Simulation summary

[r2SCAN+rVV10] Ba₆Mg₂Sb₂Te₅ (R3̄m, No. 166): K0 = 35 GPa
[r2SCAN+rVV10] lithium aluminum phosphide Li₃AlP₂ (Cmce, No. 64): K0 = 53 GPa
[r2SCAN] SrSc2W4Sb (Cmcm): K0 = 93 GPa
[PBEsol] RbCuSe (Pnma): K0 = 25 GPa
[r2SCAN+U] barium nickel fluoride BaNiF₆ (R3̄m, No. 166): K0 = 59 GPa
[r2SCAN] titanium oxide Ti₈O₁₅ (C2/m, No. 12): K0 = 189 GPa
[PBEsol] tantalum aluminum silicide Ta₃AlSi₅ (C2, No. 5): K0 = 188 GPa
[r2SCAN] zirconium rhenium silicide ZrReSi (P6̄2m, No. 189): K0 = 221 GPa
[r2SCAN] Mo26Sb (R-3m): K0 = 250 GPa
[r2SCAN] TiVB2C (R3m): K0 = 280 GPa
[LDA] aluminum nitride AlN: K0 = 211 GPa [expt.: bulk modulus 202 GPa (wurtzite)]
[r2SCAN] niobium manganese silicide NbMnSi (P6̄2m, No. 189): K0 = 158 GPa